Calculated properties

MgSnAt₄, free-standing 2D crystal / rMS-RPBEl / CBM depth below vacuum: 3.30 eV
WMoS₂Te₂, neutral tungsten monovacancy in a sheet, supercell size: 36 atoms / DFT (LDA) (remark: doubtful) / CBM depth below vacuum: 4.49 eV
(0 1 0) Y₂SSe₂ surface (Immm), t_film = 5.6 Å / DFT (PBEsol) / CBM depth below vacuum: 4.06 eV
(112̄0) NaHgF₃ surface (R3c), t_film = 8.8 Å / DFT (PBEsol) / CBM depth below vacuum: 5.03 eV
lead sulfide (PbS) (P6₃/mmc), (112̄0)-oriented surface, t_film = 8.1 Å / DFT (PBEsol) / CBM depth below vacuum: 3.62 eV [expt.: PbS (Fm-3m): electron affinity = 4.6 eV (300 K)]
(1 0 0) MgAg₂GeO₄ surface (I4̄), t_film = 7.5 Å / HSE12s / CBM depth below vacuum: 4.95 eV
(1 0 0) ordered Hg₀.₂Zn₀.₈Te surface (Imm2), t_film = 6.5 Å / DFT (r2SCAN) / CBM depth below vacuum: 3.52 eV
Fe2Nb2O7 (C2/m), (010) surface, 8.1 Å film / r2SCAN+rVV10 / CBM depth below vacuum: 4.06 eV
(1 0 0) Ag₅F₄Br surface (I4/m), t_film = 3.9 Å / HSEsol / CBM depth below vacuum: 3.92 eV
(0 1 0) LiAuS₂ surface (C2/m), t_film = 12.4 Å / DFT (r2SCAN) / CBM depth below vacuum: 4.38 eV
HfSSe, neutral selenium-on-hafnium antisite (next to 2 S and 4 Se) in a sheet, supercell size: 36 atoms / DFT (r2SCAN) / CBM depth below vacuum: 4.96 eV
magnesium metavanadate (MgV₂O₆) (C2/c), (0 0 1)-oriented surface, t_film = 10.8 Å / hybrid DFT (HSE06) / CBM depth below vacuum: 4.88 eV
(0 1 0) Bi₂S₂Se surface (Immm), t_film = 11.1 Å / LAK / CBM depth below vacuum: 3.81 eV
(0 1 0) Rb₂CaSn₂Se₄ surface (C2/m), t_film = 8.3 Å / HSE12 / CBM depth below vacuum: 2.68 eV
K2HOBr (P21/m), (010) surface, 6.3 Å film / HISS / CBM depth below vacuum: 1.15 eV
(1 0 0) BaAgBi surface (P4/nmm), t_film = 12.4 Å / hybrid DFT (HSE06) / CBM depth below vacuum: 3.04 eV